zinc sulphide (space group P6₃mc, hexagonal), brittle cleavage parallel to the (0001) crystallographic plane, wurtzite structure, cut between atomic planes 2.34 Å apart, with Zn outermost on one side and S on the other | r2SCAN (remark: on a k-mesh that may miss the band edges) | theoretical bandgap at a rigid opening displacement of 0.15 Å: 2.63 eV | theoretical bandgap at a rigid opening displacement of 0.3 Å: 2.37 eV | theoretical bandgap at a rigid opening displacement of 0.45 Å: 2.03 eV | theoretical bandgap at a rigid opening displacement of 0.6 Å: 1.66 eV | theoretical bandgap at a rigid opening displacement of 0.64 Å: 1.56 eV | theoretical bandgap at a rigid opening displacement of 0.8 Å: 1.17 eV
disilicon dinitride oxide (space group Cmc2₁, orthorhombic), brittle cleavage parallel to the (010) crystallographic plane, sinoite structure, axes c < b < a, cut between atomic planes 1.37 Å apart, with N outermost on both sides | r2SCAN (remark: on a k-mesh that may miss the band edges) | theoretical bandgap at a rigid opening displacement of 0.15 Å: 5.57 eV | theoretical bandgap at a rigid opening displacement of 0.3 Å: 5.43 eV | theoretical bandgap at a rigid opening displacement of 0.45 Å: 5.14 eV | theoretical bandgap at a rigid opening displacement of 0.6 Å: 4.35 eV | theoretical bandgap at a rigid opening displacement of 0.8 Å: 3.33 eV | theoretical bandgap at a rigid opening displacement of 1.05 Å: 2.38 eV
beryllium telluride (space group F-43m, cubic), brittle cleavage parallel to the (110) crystallographic plane, cut between atomic planes 2.00 Å apart, with Be and Te outermost on both sides | r2SCAN (remark: on a k-mesh that may miss the band edges) | theoretical bandgap at a rigid opening displacement of 0.15 Å: 2.36 eV | theoretical bandgap at a rigid opening displacement of 0.3 Å: 2.34 eV | theoretical bandgap at a rigid opening displacement of 0.45 Å: 2.31 eV | theoretical bandgap at a rigid opening displacement of 0.6 Å: 2.28 eV | theoretical bandgap at a rigid opening displacement of 0.8 Å: 2.24 eV | theoretical bandgap at a rigid opening displacement of 1.05 Å: 2.22 eV
boron arsenide (space group F-43m, cubic), in compression along [111], other stresses relaxed | r2SCAN (remark: on a k-mesh that may miss the band edges) | theoretical bandgap under a compressive strain of 26%: 0.00 eV
titania (space group P4₂/mnm, tetragonal), rutile-type structure, in shear on (001) along [010], other stresses relaxed | r2SCAN (remark: past the first instability in r2SCAN; on a coarse k-mesh that may miss the band edges) | bandgap at the r2SCAN peak stress: 1.11 eV
silicon (space group P6₃/mmc, hexagonal), brittle cleavage parallel to the (0001) crystallographic plane, hexagonal-diamond structure, cut between atomic planes 2.37 Å apart | r2SCAN (remark: on a k-mesh that may miss the band edges) | theoretical bandgap at a rigid opening displacement of 0.15 Å: 0.67 eV | theoretical bandgap at a rigid opening displacement of 0.3 Å: 0.70 eV | theoretical bandgap at a rigid opening displacement of 0.45 Å: 0.70 eV | theoretical bandgap at a rigid opening displacement of 0.6 Å: 0.62 eV | theoretical bandgap at a rigid opening displacement of 0.8 Å: 0.50 eV | theoretical bandgap at a rigid opening displacement of 1.05 Å: 0.32 eV
SnO2 (space group P42/mnm), rutile-type structure, in shear on (001) along [010], other stresses relaxed | HSE06 on r²SCAN geometries (remark: on a coarse k-mesh that may miss the band edges) | bandgap at the r2SCAN peak stress: 1.69 eV
gallium(III) phosphide (space group F-43m, cubic), in shear on (111) along [11-2], other stresses relaxed | r2SCAN (remark: on a k-mesh that may miss the band edges) | theoretical band-gap energy under 17.5% shear deformation: 0.35 eV | theoretical band-gap energy under 21% shear deformation: 0.09 eV | theoretical band-gap energy under 24.5% shear deformation: 0.00 eV | theoretical band-gap energy under 28% shear deformation: 0.00 eV | theoretical band-gap energy under 31.5% shear deformation: 0.00 eV | theoretical band-gap energy under 35% shear deformation: 0.00 eV